First-principles data

[r2SCAN] Sr3BCNCl2 [Pnma]: Bader volume averaged over Sr sites = 18.8 Å^3, Bader volume averaged over B sites = 5.5 Å^3, Bader volume averaged over C sites = 25.2 Å^3, Bader volume averaged over N sites = 23.3 Å^3, Bader volume averaged over Cl sites = 31.6 Å^3
[r2SCAN] YMgSn [P-62m]: Bader volume averaged over Y sites = 19.2 Å^3, Bader volume averaged over Mg sites = 8.2 Å^3, Bader volume averaged over Sn sites = 49.0 Å^3
[r2SCAN] LaAuGe2 [Cmcm]: Bader volume averaged over La sites = 23.2 Å^3, Bader volume averaged over Au sites = 24.0 Å^3, Bader volume averaged over Ge sites = 21.0 Å^3
[r2SCAN] BaYZn2Ge2 [P-3m1]: Bader volume averaged over Ba sites = 29.1 Å^3, Bader volume averaged over Y sites = 16.6 Å^3, Bader volume averaged over Zn sites = 19.7 Å^3, Bader volume averaged over Ge sites = 28.3 Å^3